Simulation summary

Crystal	System	Theory	Remark	Result
Ge on In's site beside a vacancy of Se in free-standing monolayer InSe	-	r2SCAN+rVV10	such values missed their lab check	(0/-1) charge transition level above the VBM 1.42 eV; (0/-1) charge transition level below the CBM 0.65 eV; CTL (0/-1) w.r.t. vacuum -4.85 eV
zircon-type HfSiO₄	Nb at the Hf position	r2SCAN with HSE06 band edges	less sure for a partly filled d or f shell; the host's gap may be too narrow; this method missed its lab check	(+1/0) charge transition level above the VBM 3.97 eV; (+1/0) charge transition level below the CBM 3.27 eV; (0/-1) charge transition level above the VBM 5.50 eV; (0/-1) charge transition level below the CBM 1.75 eV